Simulation summary

Compound  Symmetry  Functional  Remark  Poisson's ratio (Hill average)  Longitudinal speed of sound in a polycrystal [km/s]  Transverse speed of sound in a polycrystal [km/s]  Elastic Debye temperature [K]
Y₂PtP  Amm2  DFT (PBEsol)  -  0.285  4.784  2.623  316.0
Cr2Ru3Ir3  Fmmm  DFT (PBEsol)  -  0.245  6.253  3.634  508.1
Na4Ta3NbO12  Im-3m  DFT (PBEsol)  -  0.263  7.561  4.286  615.0
RhCu₇  Fm3̄m  hybrid DFT (HSE06)  -  0.353  4.732  2.257  328.1
HfRu₂Si  Fm3̄m  DFT (PBEsol)  -  0.299  5.847  3.129  428.7
Cu₃PTe₄  P4̄3m  DFT (PBEsol)  -  0.367  3.790  1.734  198.8
HgF2  Fm-3m  DFT (LDA)  -  0.417  3.916  1.480  209.2
GaSbO₄  F4̄3m  DFT (PBEsol)  -  0.398  6.357  2.613  301.2
Zr4GaN3  Pm-3m  DFT (PBEsol)  -  0.262  6.979  3.964  547.3
Y₃AlO  Pm3̄m  DFT (PBEsol)  -  0.245  5.746  3.338  403.5
ZrZnAg₂  I4̄m2  DFT (PBEsol)  -  0.369  4.361  1.987  259.3
Ni2MnCu  C2/c  DFT (PBEsol)  not the ground state  0.313  5.623  2.933  437.1